First-principles data

α-alumina, gold-for-aluminum substitution, charge 0, spin 1, about C3 symmetry, nucleus: Al with 6 O at 1.82 to 1.99 Å, 3.25 Å from the atom with the most spin, mean of 3 alike by HSE06 hybrid DFT => ²⁷Al quadrupolar coupling constant -3.36 MHz, quadrupolar asymmetry parameter ηQ 0.87, site spin magnetisation (Voronoi-cell integration) 0.000 electrons, net s-electron spin within the atom's projector augmented-wave sphere -0.001 electrons, d-projected spin magnetization within the atom's PAW sphere 0.001 electrons
C substituting for O, with H added, near the a-Al2O3/a-InGa3Zn2O8 interface, 1.0 Å into the amorphous InGa3Zn2O8 from interface 1 by HISS (remark: one site in one model; a metastable level in HSE06; the glass itself may hold the carrier; the passivant doesn't stay bonded at the defect; includes a wider rearrangement of the stack; an unsure charge correction; its depth differs with its charge; the same calculation in HSE06 missed its lab check) => Et − Ev (+3/+2), a-InGa3Zn2O8 3.30 eV